Computed values

tetragonal germanium dioxide, point defect Tc$_{\mathrm{Ge}}$, charge -1, spin 1, about D2h symmetry, nucleus: Ge with 6 O at 1.84 to 1.92 Å, 3.46 Å from the atom with the most spin, mean of 4 alike | r2SCAN on HSE06 geometries | nuclear quadrupole coupling constant C$_Q$ of ⁷³Ge 23.1 MHz | site spin magnetisation (Voronoi-cell integration) 0.005 electrons